Simulation summary

We ran r²SCAN+rVV10 on neutral antisite Zr on the Al sublattice (site 2 of 3) in tetragonal intermetallic Zr$_2$NiAl$_8$ (No. 123) (44-atom cell, from the pure elements) and found that its formation energy is 0.45 eV.
We ran DFT-PBEsol on a (001) film of Sc2Ti2CBi2 (about 15 Å thick (on the ordered crystal's own axes), with Lu for the outermost Sc) and found that its density of states within about 0.2 eV of the Fermi level is 0.713 states/eV per atom.
We ran DFT-PBEsol on a rhombohedral SrBaSbI(11$\bar{2}$0) slab (No. 160) (4.9 Å film) and found that its theoretical smallest direct gap is 1.368 eV.
We ran r²SCAN+rVV10 on Ba2SrCaTe4 (P2/m) (remark: doubtful: it includes the strain energy of another functional's geometry) and found that its formation energy is -2.03 eV per atom.
When a neutral missing Al atom (site 3 of 3) in trigonal niobium molybdenum aluminum nitride Nb$_2$MoAl$_3$N$_6$ (No. 156) (48-atom cell) is calculated with hybrid DFT (HSE06), the density of states within about 0.4 eV of the Fermi level is 0.311 states/eV per atom.
When Pb substituting for Sn in Sn2Si3C2Ge3 (C2) (1 in 6) is calculated with DFT-PBEsol, the density of states within about 0.4 eV of the Fermi level is 0.133 states/eV per atom.
We ran MACE-MPA-0 (machine-learned potential) on a L12 Cu$_3$Ag(111) slab (8.6 Å film) and found that its surface energy is 0.97 J/m².
When neutral antisite In on the Sb sublattice in monoclinic AlIn$_3$As$_3$Sb (No. 6) (32-atom cell, from the pure elements) is calculated with MACE-MPA-0 (machine-learned potential), the formation energy is 1.11 eV.